Simulation summary

α-cristobalite SiO2(101) with 4.9 single silanols per nm², Ru atom (in C7H5O2Ru; bonded to 7 C, and to O of the surface) of the adsorbed product of the step O-H* + RuCpEt(CO)2 → O-Ru(C5H5)(CO)2* + C2H6, coverage 0.61 per nm² by HSE06 ΔSCF on r2SCAN+rVV10 geometries (remark: its lab check passed, but had no case like this; its calibration, in a metal, may not carry over; the product may have lower forms; less sure for a transition metal in a compound) => ruthenium 3d5/2 ionisation energy referred to the adsorbate-free surface's vacuum level after calibration against a single measured line 288.45 eV
the gas-phase dissociative ionization e⁻ + SiCl3(OAc) → SiCl3 + OAc⁺ (rearranged) + 2 e⁻ by PBE0-D3(BJ)//ωB97X-D3(BJ) (remark: not checked against measurements) => thermochemical reaction threshold ΔE(0 K) 12.53 eV
*CHCHCCHCHC → *CCHCHCCHC + *H over Ni(111) by harmonic transition-state theory on optB88-vdW//rev-vdW-DF2 (remark: the same calculation in rev-vdW-DF2 missed its lab check on barriers) => base-10 logarithm of the forward reaction rate constant in s⁻¹ at 200 °C 7.9, base-10 logarithm of the forward reaction rate constant in s⁻¹ at 300 °C 9.0, base-10 logarithm of the forward reaction rate constant in s⁻¹ at 400 °C 9.7, log10(k_rev/s⁻¹) at 300 °C, per site at unit coverages 7.9
dissociative electron attachment to gas-phase Mo(CO)(NO) forming NO⁻ and Mo(CO) by CCSD(T)//ωB97X-D3(BJ) (remark: not checked against measurements; some of this molecule's thresholds have a large triples correction; a ground state's spin is unsure; spin-contaminated) => thermochemical reaction threshold ΔE(0 K) 3.05 eV